According to HISS, AsO$_4$Ta (I4$_1$/a) has a calculated band gap of 3.61 eV.
At the HSE12 level, Au$_2$MgSSe$_3$Si (Cm) shows a calculated band gap of 1.45 eV.
According to r2SCAN+rVV10, the Ba-Cu compound Ba$_2$Cu (C2/m) has a calculated band gap of 0.00 eV.
At the DFT-LDA level, NBrCl (P-1) shows a calculated band gap of 1.83 eV.
According to HSE12s+SOC, the La-Ni-Cu compound LaNiCu$_2$ (R-3m) (on the lattice of SrNiCu2) has a calculated band gap of 0.00 eV.
At the r2SCAN meta-GGA level, FeCuN (P4/nmm) (at 4 GPa) shows a calculated band gap of 0.00 eV.
According to AM05, the Mo-Rh-Ag compound Mo$_2$Rh$_3$Ag$_3$ (Amm2) has a calculated band gap of 0.00 eV.
At the TPSSh level, rock salt aluminum nitride (+1.2% shear strain between [110] and [001]) shows a calculated band gap of 5.65 eV. Experiment gives unstrained AlN (phase not stated) a band gap of 6.2 eV (extrapolated to 0 K, Varshni fit).
At the r2SCAN meta-GGA level, Cd$_2$Hg$_2$MgS$_6$Zn (Cm) shows a calculated band gap of 1.25 eV.
According to HSEsol, MgAgCl3 (P-31m) (+2.4% biaxial strain in the (11-20) plane, other dimensions held) has a calculated band gap of 4.42 eV.
At the LDA (VWN) level, the Ag-Sn compound Ag$_5$Sn (C2) shows a calculated band gap of 0.00 eV.
At the HSE06+D3(BJ) level, Ga$_2$In$_2$SSe$_3$ (R3m) shows a calculated band gap of 1.32 eV.
At the HSE06 hybrid DFT level, MgCO$_3$ (magnesium carbonate) (P321) (+2% uniaxial strain along [0001]) shows a calculated band gap of 6.86 eV.
At the r2SCAN meta-GGA level, CdHgSTe (R3m) (-1.2% biaxial strain in the (10-10) plane) shows a calculated band gap of 0.00 eV.
According to HSE06 hybrid DFT, stannite CuInS$_4$Zn$_2$ (I-42m) has a calculated band gap of 2.06 eV.
At the HSE06 hybrid DFT level, In2GaAlAs4 (I-42m) (on the lattice of In2GaAlSb4) shows a calculated band gap of 0.00 eV.